Computed values

CsPbF3(100) [Pm-3m] covered by TaN(10-11) [P-62m] | r²SCAN+rVV10 with HSE06 band edges (remark: this method failed a lab check: a barrier's change between two metals on one substrate) | Schottky barrier Φ_n 1.12 eV
Ga2Ir (space group Cmcm), electron carriers | r²SCAN + SOC (remark: The undoped crystal's own electrons and holes change the coefficient by 10 μV/K or more up to 10²¹ per cm³ at 300 K, up to 10²¹ at 600 K and up to 10²¹ at 900 K, and the second set's often at heavier doping and lower temperature too. Those values, of which some even have their sign reversed, hang on the overlap, and on giving electrons and holes the same relaxation time. HSE06 gives these bands no gap) | thermopower at 900 K for a doping level of 1e+18 cm⁻³ 3 μV K⁻¹ | thermopower at 900 K for a doping level of 1e+19 cm⁻³ 3 μV K⁻¹ | thermopower at 900 K for a doping level of 1e+21 cm⁻³ 7 μV K⁻¹
PtCrTa6 (space group I4/mmm) | DFT-r2SCAN | V_zz at the Pt nucleus -4.62 ×10²¹ V/m² | EFG asymmetry parameter η at the Pt site 0.00
Ag2SrSe2 (space group P-3m1) | GW (G0W0@r²SCAN) | calculated electronic band gap 1.80 eV
GaN(111)A [F-43m]/4H SiC(0001)B stack | r²SCAN+rVV10 | interfacial work of separation 6.98 J m-2 | minimum distance across the interface d_min 1.78 Å | potential step due to the interface dipole -1.81 eV
Cd3Se2S (space group Cc) | r²SCAN+rVV10 | square root of the a-axis mean-square displacement of Cd at 298 K 0.144 Å | root-mean-square displacement of cadmium atoms along b at 298 K 0.143 Å | rms displacement of Cd along c at 298 K 0.145 Å | square root of the a-axis mean-square displacement of Se at 298 K 0.128 Å | root-mean-square displacement of selenium atoms along b at 298 K 0.127 Å | rms displacement of Se along c at 298 K 0.130 Å
In2CoMg (space group Cmcm) | r²SCAN + SOC | In orbital moment for magnetization along the a axis -0.004 Bohr magnetons | μ_orb of In (spins ∥ b) -0.001 Bohr magnetons
CrRhPt2 (space group P4/mmm) | r²SCAN + SOC | μ_orb of Rh (spins ∥ c) 0.036 Bohr magnetons | μ_orb of Pt (spins ∥ c) 0.069 Bohr magnetons | Rh orbital moment for magnetization along [110] 0.018 Bohr magnetons